An ordered monolayer of the amine C10H6F17N (R-NH2 → RNH2*, R = 1H,1H,2H,2H-perfluorodecyl) on bare Pt(111) surface (1-molecule cell, 2.5 molecules/nm²) was studied in rev-vdW-DF2 (remark: this kind of calculation missed its lab check; such tilts were far too large), where its inclination of the molecular tails to the surface normal equals 55 °.
Within rev-vdW-DF2, an ordered monolayer of the phosphonic acid C7H9O3P (R-PO(OH)2 → RPO3H* + ½ H2, R = benzyl) on bare Ni(111) surface (1-molecule cell, 3.21 molecules/nm²) (remark: this kind of calculation missed its lab check; such tilts were far too large) is found to have an inclination of the molecular tails to the surface normal of 71 °.
An ordered monolayer of the phosphonic acid C8H19O3P (R-PO(OH)2 → RPO3H* + ½ H2, R = octyl) on pristine ZrN(100) (1-molecule cell, 3.18 molecules/nm²) was studied in rev-vdW-DF2 (remark: this kind of calculation missed its lab check; such tilts were far too large), where its inclination of the molecular tails to the surface normal equals 56 °.